{"formula": "MgCp2 adsorbed on hydroxylated hexagonal La2O3(0001), with 10.0 OH per nm²", "case": "adsorbed without dissociation, 0.83/nm²", "xc": "r²SCAN+rVV10", "remark": "partly dissociated, with a bond stretched by over 18%; one of several forms of this termination; the surface is metastable, as it has a lower form; a bond of the surface opens", "surface preparation energy (distortion to the adsorption geometry) [eV]": 1.19, "energy cost of distorting the adsorbate from its free geometry to its adsorbed geometry [eV]": 1.79, "interaction energy of adsorbate and substrate frozen in their adsorbed geometries [eV]": -4.66, "adsorption energy contribution from nonlocal vdW correlation [eV]": -0.65}